{"formula": "γ-nickel", "case": "substitutional Cu dopant (CuNi), site fraction 1/27", "xc": "r2SCAN", "remark": "doubtful: it includes the strain energy of another functional's geometry", "substitution energy E_sub [eV]": 0.3}
{"formula": "CuPt-ordered InGaAs₂(11-20) slab", "sg": "#160", "case": "10.4 Å thick film", "xc": "r2SCAN", "IP [eV]": 5.1}
{"formula": "1T-Li₂MnO₂(0001) slab", "case": "10.5 Å thick film", "xc": "PBEsol", "remark": "doubtful", "electron affinity (EA) [eV]": 1.6}
{"formula": "Si", "sg": "Ia-3", "case": "(110) surface, 9.4 Å film, hydrogen-capped", "xc": "LDA", "IP [eV]": 4.7}
{"formula": "C1 S1 Tl2 V1", "sg": "#187", "case": "Pb incorporated on the Tl sublattice (Pb_Tl), doped with 12.5% lead", "xc": "MS2", "D(E) averaged from about 0.4 eV below to about 0.4 eV above E_F [states/eV per atom]": 0.259, "spin polarization near the Fermi level [%]": 22.60, "net spin magnetisation per cell [Bohr magnetons]": 4.119, "largest local magnetic moment (spin contribution) [Bohr magnetons]": 1.354}
{"formula": "Al6 Co1 Pt3", "sg": "#156", "xc": "PBE", "D(E) averaged from about 0.4 eV below to about 0.4 eV above E_F [states/eV per atom]": 0.326}
{"formula": "Bi4 Se1 Te5", "sg": "#160", "xc": "PBE+D3(BJ)", "bulk modulus B [GPa]": 38}
{"formula": "La2 N4 O3 Si3", "sg": "#113", "case": "B incorporated on the Si sublattice (BSi) (next to 4 N), doped with 8.33% boron", "xc": "PBEsol", "computed widest DOS gap near the Fermi level E_F [eV]": 2.462, "computed gap between the highest occupied and lowest unoccupied levels [eV]": 0.166}
{"formula": "Sr1 Zn13", "sg": "#226", "xc": "PBE+D3(BJ)", "D(E) averaged from about 0.4 eV below to about 0.4 eV above E_F [states/eV per atom]": 0.155}
{"formula": "Bi2 Na1 Sn1", "sg": "#123", "xc": "r2SCAN", "cell volume per atom [A^3/atom]": 29}
{"formula": "Ba1 Cd2 Sb2", "case": "film with its surfaces parallel to the (10-11) planes, approximately 7 Å thick, indexed in the ordered unit cell, with Ca on the outermost Ba sites", "xc": "PBEsol", "IP [eV]": 4.5}
{"formula": "C1 Hf4 N5 Nb2", "sg": "#164", "case": "O incorporated on the N sublattice (ON) (site 3 of 3), doped with 20% oxygen", "xc": "PBE+SOC", "D(E) averaged from about 0.4 eV below to about 0.4 eV above E_F [states/eV per atom]": 0.290}